Simulation summary

r2SCAN+D3(BJ) gives a two-dimensional structure of ruthenium diselenide (C2/m) (3 layers) a calculated lowest direct band-gap energy E_dir of 0.589 eV.
SCAN predicts that Be2MgP2(11-20) surface (P-3m1) (12.7 Å film) has a calculated lowest direct band-gap energy E_dir of 1.414 eV.